Calculated properties

## monoclinic CsWCl6 in C2/c
r2SCAN+U+rVV10 results
relative change in cell parameter a (%) for a relative volume change of 1%: 0.27
Δb/b (%) per 1% ΔV/V: 0.41
linear strain along c (%) per 1% increase in volume: 0.33

## Sc2Se2S in C2/m
r2SCAN results
relative change in cell parameter a (%) for a relative volume change of 1%: 0.33
Δb/b (%) per 1% ΔV/V: 0.31
linear strain along c (%) per 1% increase in volume: 0.37

## orthorhombic LiTaO3 in Pnma
r2SCAN results
relative change in cell parameter a (%) for a relative volume change of 1%: 0.07
Δb/b (%) per 1% ΔV/V: 0.88
linear strain along c (%) per 1% increase in volume: 0.06

## Mg3BN3 in P4/mmm
r2SCAN results
relative change in cell parameter a (%) for a relative volume change of 1%: 0.35
linear strain along c (%) per 1% increase in volume: 0.30

## BaW2O6 in C2/m
r2SCAN+U results
relative change in cell parameter a (%) for a relative volume change of 1%: 0.25
Δb/b (%) per 1% ΔV/V: 0.09
linear strain along c (%) per 1% increase in volume: 0.65

## trigonal Sr3Ga3Ge2SbO14 in P321
r2SCAN results
relative change in cell parameter a (%) for a relative volume change of 1%: 0.39
linear strain along c (%) per 1% increase in volume: 0.22

## monoclinic Sc2RuSi2 in C2/m
r2SCAN results
relative change in cell parameter a (%) for a relative volume change of 1%: 0.39
Δb/b (%) per 1% ΔV/V: 0.29
linear strain along c (%) per 1% increase in volume: 0.35

## hexagonal K3Ta3Si2O13 in P-62m
r2SCAN results
relative change in cell parameter a (%) for a relative volume change of 1%: 0.29
linear strain along c (%) per 1% increase in volume: 0.43

## hcp Ag in P63/mmc
r2SCAN results
relative change in cell parameter a (%) for a relative volume change of 1%: 0.34
linear strain along c (%) per 1% increase in volume: 0.32

## rhombohedral Sc6TeO12 in R-3
r2SCAN results
relative change in cell parameter a (%) for a relative volume change of 1%: 0.34
linear strain along c (%) per 1% increase in volume: 0.32

## ScAl7N8 in Cm
r2SCAN results
relative change in cell parameter a (%) for a relative volume change of 1%: 0.40
Δb/b (%) per 1% ΔV/V: 0.30
linear strain along c (%) per 1% increase in volume: 0.35

## Zr2TiNi4Sb4 in I-42m
r2SCAN results
relative change in cell parameter a (%) for a relative volume change of 1%: 0.33
linear strain along c (%) per 1% increase in volume: 0.33

## Sr2CoWO6 in P-1
r2SCAN+U results
relative change in cell parameter a (%) for a relative volume change of 1%: 0.40
Δb/b (%) per 1% ΔV/V: 0.28
linear strain along c (%) per 1% increase in volume: 0.39

## wurtzite-stannite Cu2CdGeS4
r2SCAN results
relative change in cell parameter a (%) for a relative volume change of 1%: 0.32
Δb/b (%) per 1% ΔV/V: 0.39
linear strain along c (%) per 1% increase in volume: 0.29

## YRh3B2 in P6/mmm
r2SCAN results
relative change in cell parameter a (%) for a relative volume change of 1%: 0.31
linear strain along c (%) per 1% increase in volume: 0.37

## D019 ZrNi3 in P63/mmc
r2SCAN results
relative change in cell parameter a (%) for a relative volume change of 1%: 0.36
linear strain along c (%) per 1% increase in volume: 0.29